Simulation summary

[r2SCAN+D3(BJ)] Al5GaAs4Sb2 [No. 8] (remark: doubtful: it includes the strain energy of another functional's geometry): energy of mixing from Al3As2Sb and Ga3As2Sb in the Imm2 structure = -3.167 meV/atom